Simulation summary

α-cristobalite SiO$_{2}$ cut along the (101) plane and hydroxylated to 4.9 Q³ Si–OH groups per nm², etch step (*CH2)(*O)2SiF + HF(g) + H2O(g) → (*CH2)(*O)SiF2 + *OH + H2O(g) (HF breaking the Si-O back bond, with H2O as the proton's relay; CH2 in place of one of the site's O neighbours), periodic slab with a lateral area of 1.63 nm² by HSE06-D3(BJ)//r²SCAN+rVV10 (remark: r2SCAN+rVV10 missed its lab check on barriers) => activation barrier relative to the adsorbed reactants 1.54 eV, ΔE‡ measured from the separated reactants 0.29 eV, activation energy of the reverse reaction starting from the adsorbed products 0.50 eV
the aqueous cleavage of the Si-O bond of SiF3-OPO(OH)2 (a cluster model of phosphosilicate glass) by HF, 3 further explicit waters, etchant at 1 mol/L, associative path by LC-ωPBE-D3(BJ)/SMD//B3LYP-D4 (remark: this method missed its lab check) => ΔG of the reactant complex vs. separated reactants (25 °C) -0.3 kJ mol⁻¹, ΔG at 25 °C from the separated reactants to the first transition state (Si–F bond formation with hydrogen transfer) 2.5 kJ mol⁻¹, relative free energy ΔG of the adduct IM1 at 25 °C (separated reactants taken as zero) -45.0 kJ mol⁻¹, G$_{rel}$(TS2) at 25 °C (Si–O bond making, isolated reactants = 0) -31.4 kJ mol⁻¹, Gibbs free energy of the second intermediate (adduct) relative to the separated reactants at 25 °C -55.2 kJ mol⁻¹, G$_{rel}$ of the 3rd TS (H transfer, T = 25 °C, zero at separated reactants) -16.5 kJ mol⁻¹
reaction AlH3(N(CH3)3)* → AlH3* + N(CH3)3* on Al/Ni-terminated NiAl(110) precovered with 2.4 acac per nm², 1.64 nm² cell, acac: acetylacetonate by rev-vdW-DF2 (remark: this method missed its lab check on clean surfaces' barriers; the clean surface's cell may differ in width; the clean surface's value is doubtful) => ΔE$_{a}$,app (covered − clean), with gas-phase reference states -0.18 eV
Mo(110) whose terrace holds 3.6 I atoms per nm², etch step *MoI + *I → MoI2(g) (the Mo is an adatom, and takes I from the terrace), lateral cell area of 1.12 nm² by rev-vdW-DF2//r²SCAN+rVV10 (remark: not checked against measurements; other bonds change too) => activation energy 0.29 eV, activation energy of the reverse reaction, measured from the adsorbed products 0.27 eV
isolated neutral N–Ba atom pair, lowest-energy electronic solution found, vs. two non-interacting atoms by scalar-relativistic r²SCAN (remark: not checked against measurements) => E$_{int}$ at R = 1.1 Å 37.76 eV, E$_{int}$ at R = 1.2 Å 21.16 eV, E$_{int}$ at R = 1.3 Å 11.06 eV, E$_{int}$ at R = 1.4 Å 4.993 eV, E$_{int}$ at R = 1.5 Å 1.377 eV, E$_{int}$ at R = 1.6 Å -0.768 eV
a 4-atom W cluster on Ir(111), lowest form found, unreacted with the surface by r²SCAN+rVV10 (remark: this method missed its lab check) => E$_{b}$ = [n E$_{adatom}$/slab − E$_{cluster}$/slab − (n − 1) E$_{slab}$]/n 0.24 eV, adatom detachment energy (one atom, final state an isolated adatom) 0.18 eV, per-atom energy with the bulk metal as zero 1.45 eV, per-atom atomization energy of the supported cluster, to free atoms and the bare surface 6.90 eV, energy to split into supported clusters of 2 and 2 atoms 1.47 eV
SrF$_{2}$ in its bulk form (space group Fm-3m), etch reaction SrF2(s) + 2 H2(g) → SrH2(g) + 2 HF(g) by HSE06-D3(BJ)//r²SCAN+rVV10 (remark: only r2SCAN+rVV10 has a lab check's verdict) => overall reaction energy per atom removed 8.90 eV
In$_{9}$Ni$_{4}$Y$_{11}$ (space group Cmmm, no. 65), r2SCAN-optimized geometry with lattice parameters c < a < b by r²SCAN + SOC => areal ballistic conductance for transport normal to the (111) plane 0.382 ×10¹⁵ S/m²
reactant complex (RC) of the protolysis TaI$_{5}$(g) + N$_{2}$H$_{4}$(g) → Ta(NH$_{2}$NH)I$_{4}$(g) + HI(g), calculated as a singlet by r²SCAN-D4//ωB97X-D3(BJ) (remark: not checked against measurements) => relative enthalpy ΔH at 298 K (isolated reactants taken as zero) -98.9 kJ mol⁻¹
gaseous YBr2(NH2), name: amidodibromoyttrium by ωB97M-V without VV10//ωB97X-D3(BJ) (remark: not checked against measurements) => α$_{iso}$ (static, electronic) 13.7 Å³
gas-phase DEA reaction AlH$_{2}$I + e⁻ → AlHI⁻ + H by PBE0-D3(BJ)//ωB97X-D3(BJ) (remark: not checked against measurements) => 0 K thermochemical threshold energy 1.50 eV
hydrolytic cleavage of the silicon–nitrogen bond of the SiCN model compound Si(CH$_{3}$)(OH)$_{2}$-NHSiH$_{3}$ by H2O in an aqueous medium, +3 explicit H2O, pure H2O, associative by LC-ωPBE-D3(BJ)/SMD//B3LYP-D4 (remark: this method missed its lab check; in ωB97M-V/SMD it lies below a neighboring minimum, so is no barrier from that side) => ΔG at 25 °C from the separated reactants to the first transition state (Si–O bond formation with hydrogen transfer) 96.8 kJ mol⁻¹, free energy at 25 °C of the transition state TS2 for Si–N cleavage with 2-fold H transfer relative to the reactants at infinite separation 92.4 kJ mol⁻¹
Be-doped rock-salt MgO (1 Be replacing Mg in 16 formula units), monodomain R3m phase under (111) epitaxial strain of 0%, referred to pseudocubic axes a ≤ b ≤ c, fixed-strain response at 0 K by PBEsol (remark: the same calculation in r2SCAN+rVV10 missed its lab check; r2SCAN+rVV10 misses the rise in permittivity seen in real (Be,Mg)O films) => minimum principal static relative permittivity 10.2, intermediate principal static dielectric constant 10.2, maximum principal static relative permittivity 11.0
baddeleyite (ZrO$_{2}$), Zr self-interstitial (Zr$_{\mathrm{i}}$), charge -1, spin 1/2, about C1 symmetry, nucleus: Zr with 7 O at 2.04 to 2.29 Å, 3.37 Å from the atom with the most spin by DD-PBE0 on HSE06 geometries => net spin within the atom's Voronoi cell 0.011 electrons
oxygen vacancy in amorphous In–Ga–Zn–O (In:Ga:Zn = 1:3:6), mean across O sites with 3 Zn in the first coordination shell by r2SCAN (remark: a learned potential made the glass; not checked against measurements) => ΔE$_{site}$ relative to the average oxygen site (charge +2) -0.31 eV
gaseous GaFI2, name: fluorodiiodogallium by ωB97M-V//ωB97X-D3(BJ) => cation relaxation energy (E$_{relaxed}$ − E$_{neutral}$ geometry) -0.40 eV, change in anion energy upon geometry optimization from the neutral structure -1.28 eV
unsupported (100) nanosheet of 5 cation layers taken from the Pbcn polymorph of TiO$_{2}$ (isostructural with α-PbO$_{2}$), indexed with a = 4.5 Å, b = 5.5 Å, c = 4.9 Å, no adsorbates by r²SCAN+rVV10 (remark: not checked against measurements) => mean cation Bader charge Q$_{B}$ in cation layer 1 from the surface, averaged over the upper and lower faces 2.24 e, mean cation Bader charge Q$_{B}$ in cation layer 2 from the surface, averaged over the upper and lower faces 2.35 e, mean cation Bader charge Q$_{B}$ in cation layer 3 from the surface, averaged over the upper and lower faces 2.36 e
layer of atomic O on the Al/Co-terminated CoAl(110) surface, 10.3 × 10¹⁴ O atoms/cm² by r²SCAN+rVV10 on rescaled rev-vdW-DF2 geometries (remark: the same calculation in rev-vdW-DF2 missed its lab check on pure metals; the slab may have a lower magnetic state; magnetic, but relaxed without spin) => mean adsorption energy per O atom (O taken from gaseous H2O minus H2, negative if exothermic) -1.05 eV
amorphous InGaZnO4, O atom (bonded to 2 In and 2 Ga; 2.66 Å from the defect) at an O vacancy holding two H (charge 0; as two H on metals; the missing O was bonded to 3 In and 1 Zn; nearest metals In at 2.1 Å, In at 2.3 Å, Zn at 2.3 Å, In at 2.4 Å and Zn at 2.9 Å) by LAK on r²SCAN geometries (remark: such values missed their lab check; a learned potential made the glass; includes a lasting rearrangement of the glass) => electric quadrupole coupling constant C_Q of the O-17 nucleus 1.70 MHz
wurtzite Al0.75Sc0.25N with B on 4.17% of the cation sites, stress-free, one quasi-random Al34Sc12B2N48 cell by HSE06 => static dielectric constant perpendicular to c at fixed strain 9.25, ε$_{zz}$ (static, z ∥ c) at constant strain 12.46
a-SiC:H (42 at.% H, Si$_{40}$C$_{44}$H$_{60}$), reaction Si-H + HF → Si-F + H2 of one molecule with one Si-H bond, for one 1.49 Å bond picked to give a low-energy transition state, where H bonded to 1 Si is displaced from a four-coordinate Si (H at 1.49 Å, C at 1.86, 1.90 and 1.92 Å) by r²SCAN on r²SCAN+rVV10 geometries (remark: not checked against measurements; the glass is a bond-switching model) => insertion energy of the intact molecule from the gas phase to a site beside the bond in the empty glass -0.28 eV
gas-phase reaction Zn(acac)2(thf) → Zn(acac)2 + THF, acac: acetylacetonato, thf: tetrahydrofuran by PBE0-D3(BJ) (remark: not checked against measurements) => bond dissociation enthalpy, ΔH_298 19.9 kJ mol⁻¹, reaction entropy change at 298 K, 1 bar 159 J/(mol K)
a shorted capacitor of polar (Pca21) Hf0.5Zr0.5O2 (001) between Ti-ended TiN(111) electrodes, 8 cation planes thick, ordered alloy, rock-salt TiN strained to fit the film, abrupt single-domain model, polarization counted from cubic fluorite, polarized from bottom to top, with one O vacancy between cation planes 6 and 7 from the bottom, on a site that is threefold in the bulk, one per 79 Å², neutral cell by RPBE on r²SCAN+rVV10 geometries (remark: not checked against measurements; the film became distorted at an interface) => ΔE$_{vac}$ (ref. O$_{2}$, 0 K, uncorrected) 5.34 eV
oxygen-vacancy–nitrogen complex near the interface of an amorphous Al$_{2}$O$_{3}$ film on amorphous InGaZn$_{4}$O$_{7}$, 0.2 Å into the a-InGaZn$_{4}$O$_{7}$ from interface 2 by TASK (remark: one site in one model; a metastable level in HSE06; the glass itself may hold the carrier; the same calculation in HSE06 missed its lab check) => E(+2/+1) − E$_{V}$, with E$_{V}$ of amorphous InGaZn$_{4}$O$_{7}$ 1.57 eV, E(+1/0) − E$_{V}$, with E$_{V}$ of amorphous InGaZn$_{4}$O$_{7}$ 0.00 eV, E(0/-1) − E$_{V}$, with E$_{V}$ of amorphous InGaZn$_{4}$O$_{7}$ 0.74 eV
isolated neutral Co–La atom pair, positive sign corresponds to δ+ on La, lowest electronic state obtained by scalar-relativistic r²SCAN => electric dipole moment at an internuclear distance of 1.3 Å 3.73 D, electric dipole moment at an internuclear distance of 1.4 Å 3.35 D, electric dipole moment at an internuclear distance of 1.5 Å 3.09 D, electric dipole moment at an internuclear distance of 1.6 Å 3.09 D, electric dipole moment at an internuclear distance of 1.8 Å 3.56 D, electric dipole moment at an internuclear distance of 2 Å 4.14 D
C (space group Fd-3m), As on C's site, in its lowest form at each charge by HSE06 => isotropic elastic dipole in charge state +1 with the Fermi level at the VBM (positive for lattice expansion) 31.8 eV
Au (space group Fm$\bar{3}$m, no. 225), freestanding 3.1-nm-thick (111)-oriented thin film, 13 ML, T = 300 K, I ∥ [10$\bar{1}$] by RPBE on rescaled r²SCAN geometries (remark: not checked against measurements) => ballistic electrical conductance per unit width with a rigid -0.2 eV shift of the Fermi level 34.3 G₀/nm, ballistic electrical conductance per unit width with a rigid -0.1 eV shift of the Fermi level 34.6 G₀/nm, ballistic electrical conductance per unit width with a rigid +0.1 eV shift of the Fermi level 35.5 G₀/nm, ballistic electrical conductance per unit width with a rigid +0.2 eV shift of the Fermi level 35.9 G₀/nm
gas-phase reaction Al(CH3CH(CH2)CH3)2I → AlH(CH3CH(CH2)CH3)I + CH3C(CH2)CH3 by optB88-vdW//PBE0-D3(BJ) (remark: the same calculation in ωB97M-V missed its lab check) => molar reaction enthalpy at 298 K 99.5 kJ mol⁻¹
COH(ads) on NiSi$_{2}$(111) with Si termination by rev-vdW-DF2 => net charge of the adsorbed species by Bader analysis -1.25 e, work function change upon adsorption at one adsorbate per 1.15 nm² -0.08 eV, harmonic ν$_{max}$ of the adsorbate 3587 cm^-1
isolated neutral Cl–Ca atom pair, lowest state found, V(r)/(Z_1Z_2e²/4πε_0r) by scalar-relativistic r²SCAN (remark: not checked against measurements) => ratio of the interatomic potential to the unscreened nuclear Coulomb repulsion at 1.6 Å 0.00190, ratio of the interatomic potential to the unscreened nuclear Coulomb repulsion at 1.8 Å -9.72e-05, ratio of the interatomic potential to the unscreened nuclear Coulomb repulsion at 2 Å -0.00131
aqueous Si-O scission with NH$_{3}$ as the etching species (Si(OH)$_{2}$F-OSiH$_{3}$ cluster for SiO$_{2}$), 3 additional explicit H₂O, etchant at 1 mol L⁻¹, associative reaction path by ωB97M-V/SMD//B3LYP-D4 (remark: this method missed its lab check) => Gibbs free energy of the third intermediate (adduct) relative to the separated reactants at 25 °C 78.2 kJ mol⁻¹, ΔG‡ of TS4 (Si–O bond scission) measured from the separated reactants at 25 °C 83.5 kJ mol⁻¹, Gibbs free energy change from the separated reactants to the product complex at 25 °C 29.8 kJ mol⁻¹
isolated neutral Os–Au atom pair, lowest-energy electronic solution found, vs. two non-interacting atoms by scalar-relativistic r²SCAN (remark: not checked against measurements) => E$_{int}$ at R = 0.45 Å 7873.7 eV, E$_{int}$ at R = 0.5 Å 5484.9 eV, E$_{int}$ at R = 0.6 Å 2810.3 eV, E$_{int}$ at R = 0.7 Å 1555.3 eV, E$_{int}$ at R = 0.8 Å 897.1 eV, E$_{int}$ at R = 0.9 Å 532.5 eV